First-principles data

crystal, symmetry, method, remark, bulk elastic modulus [GPa]
Li2ThGeS4, P2/m, PET-MAD-S 1.6 (machine-learned potential), -, 45
ZrNbMoN3, P-3m1, GGA-PBEsol, -, 317
CoMn2Zn, P4mm, GGA-PBEsol, doubtful, 121
CdMgY2, P4mm, PET-OMat-S (machine-learned potential), -, 40
MnNb2Ru, Fm-3m, PET-OMat-S (machine-learned potential), -, 206
Ga2Hg2Sr, I4/mmm, GGA-PBEsol, -, 49
HfOSTi, P63mc, MACE-MPA-0 (machine-learned potential), doubtful: it relaxed to a cell whose proportions differ from the given one's by over 8%, 146
Al4CO4 (aluminium tetraoxycarbide), I-4, SevenNet-l3i5+D3(BJ) (machine-learned potential), -, 124
Y6Pt3AlGa2, C2, GGA-PBEsol, -, 87
AsPdSc, F-43m, SevenNet-l3i5+D3(BJ) (machine-learned potential), -, 129
BeCdP4Sn2, I-4, r²SCAN, -, 72
Ag2MgSe4, I41/a, HSE, -, 50
In3GaTeSeS2, Cm, rVV10, -, 27
CrIn2N3, C2/m, r²SCAN, -, 203
BeMg2S4Zn, R3m, PET-OMat-S (machine-learned potential), -, 64
AlAsPTl, P-4m2, GGA-PBEsol, -, 63